Computed values

DFT (PBEsol) run on ordered Ta₀.₅Nb₀.₅V₂ in F4̄3m finished: lowest q = 0 optical phonon frequency ν_opt (minus sign if imaginary) = 162.5 1/cm
DFT (r2SCAN) run on Ta3AlC2 in P63/mmc, +1% uniaxial strain along [1-100] finished: lowest q = 0 optical phonon frequency ν_opt (minus sign if imaginary) = 49.97 1/cm
rVV10 run on PtTe in R3̄m, +2.4% [11̄00] uniaxial strain, lateral dimensions fixed finished: lowest q = 0 optical phonon frequency ν_opt (minus sign if imaginary) = 76.42 1/cm
DFT (r2SCAN) run on Sr2IrCd in Cm, +1.5% biaxial strain in the (001) plane finished: lowest q = 0 optical phonon frequency ν_opt (minus sign if imaginary) = 75.90 1/cm
DFT (PBEsol) run on La₆MoO₁₂ in R3̄, at 4 GPa finished: lowest q = 0 optical phonon frequency ν_opt (minus sign if imaginary) = 87.58 1/cm, mean electronic dielectric constant ε∞ = 5.107, n∞ (orientational average) = 2.260, birefringence (ne − no) = -0.081
DFT (r2SCAN) run on AlB2-type ZrB₂, (101̄0) biaxial strain, ε = -0.5% finished: lowest q = 0 optical phonon frequency ν_opt (minus sign if imaginary) = 457.3 1/cm
hybrid DFT (HSE06) run on MgHg3S4 in P3m1 finished: lowest q = 0 optical phonon frequency ν_opt (minus sign if imaginary) = 24.46 1/cm
optB88-vdW run on rhombohedral BaBiO₃ in R3̄, under +3.38% shear between [11̄00] and [0001] (remark: doubtful: the cells may differ in a second way, such as a distortion that only some of them made, so their differences needn't come from the stated change) finished: lowest q = 0 optical phonon frequency ν_opt (minus sign if imaginary) = 79.66 1/cm
DFT (r2SCAN) run on Ba₂InBiO₆ in Fm3̄m finished: lowest q = 0 optical phonon frequency ν_opt (minus sign if imaginary) = -108.0 1/cm
DFT (r2SCAN) run on Cs₃SO₄F in P4̄3m finished: lowest q = 0 optical phonon frequency ν_opt (minus sign if imaginary) = -38.53 1/cm
hybrid DFT (HSE06) run on K₂AlO₂F in P3̄m1 finished: lowest q = 0 optical phonon frequency ν_opt (minus sign if imaginary) = 113.8 1/cm
SevenNet-l3i5 (machine-learned potential) run on Lu₂InSn₃O₆ in C2/m finished: lowest q = 0 optical phonon frequency ν_opt (minus sign if imaginary) = 48.67 1/cm
PET-OMAD-S (machine-learned potential) run on Mg₂HgZn₂Te₅ in R3m, at 0.5 GPa finished: lowest q = 0 optical phonon frequency ν_opt (minus sign if imaginary) = 14.82 1/cm
DFT (PBEsol) run on Ga₂Al₂AsBi₃ in P3m1 finished: lowest q = 0 optical phonon frequency ν_opt (minus sign if imaginary) = 26.21 1/cm
Stillinger-Weber (force field) run on Cd3ZnSe4 in Amm2, +3.6% shear strain between [010] and [100] finished: lowest q = 0 optical phonon frequency ν_opt (minus sign if imaginary) = 72.95 1/cm
DFT (r2SCAN) run on ordered InP₀.₂Sb₀.₈ in R3m finished: lowest q = 0 optical phonon frequency ν_opt (minus sign if imaginary) = 26.91 1/cm, mean phonon thermal conductivity κph at a temperature of 300 K = 9.872 W m-1 K-1, κL (⊥ c, 300 K) = 10.56 W m-1 K-1, mean κ_lat of the monoisotopic crystal at T = 300 K = 9.920 W m-1 K-1
r2SCAN+D3(BJ) run on PoCl in C2/m, +0.75% biaxial strain in the (001) plane finished: lowest q = 0 optical phonon frequency ν_opt (minus sign if imaginary) = 31.57 1/cm
r2SCAN+D3(BJ) run on ZrS2 in P63mc finished: lowest q = 0 optical phonon frequency ν_opt (minus sign if imaginary) = 23.86 1/cm
DFT (PBEsol) run on BaPtZn₂Si in I4mm finished: lowest q = 0 optical phonon frequency ν_opt (minus sign if imaginary) = 78.49 1/cm, basal-plane ρe-ph at 300 K = 28.07 μΩ-cm, phonon-limited resistivity along the c axis at 300 K = 19.44 μΩ-cm, electron-phonon coupling strength λ = 0.417, electron mean free path at 300 K = 8.304 nm
PET-MAD-S 1.6 (machine-learned potential) run on Cu₂CdGeSSe₃ in Cm, at 1 GPa finished: lowest q = 0 optical phonon frequency ν_opt (minus sign if imaginary) = 45.94 1/cm
DFT (PBEsol) run on double perovskite Ba₂ZnWO₆, (110) biaxial strain, ε = +2.4% finished: lowest q = 0 optical phonon frequency ν_opt (minus sign if imaginary) = 86.88 1/cm
DFT (PBEsol) run on CuBS₂ in I4̄2d, under uniaxial strain of +3% in the [001] direction finished: lowest q = 0 optical phonon frequency ν_opt (minus sign if imaginary) = 104.7 1/cm, mean phonon thermal conductivity κph at a temperature of 300 K = 13.53 W m-1 K-1, κL (⊥ c, 300 K) = 12.99 W m-1 K-1, κL along the c axis at 300 K = 14.61 W m-1 K-1, mean κ_lat of the monoisotopic crystal at T = 300 K = 13.72 W m-1 K-1
PET-OMat-S (machine-learned potential) run on Hf₅ZrO₃ in P31m finished: lowest q = 0 optical phonon frequency ν_opt (minus sign if imaginary) = 80.21 1/cm
DFT (PBEsol) run on Cu₂InAlO₄ in P2/m finished: lowest q = 0 optical phonon frequency ν_opt (minus sign if imaginary) = 57.32 1/cm